Formula & Case & Method & Remark & Gallium-71 quadrupolar coupling C_Q [MHz] \\
\hline
amorphous InGaO_x (In/Ga = 1/5) & Ga atom (bonded to 5 O; 2.48 Å from the defect) at an O vacancy holding one H (charge -1; as H on metal; the missing O was bonded to 4 Ga; nearest metals Ga at 1.4 Å, Ga at 1.8 Å, Ga at 2.3 Å, Ga at 2.5 Å and Ga at 3.3 Å) & LAK on r2SCAN geometries & such values missed their lab check; a learned potential made the glass; it may ionize in a larger cell; metals trap two of the electrons, and in HSE06 such forms are almost never as stable as charge +1 & -15.5 \\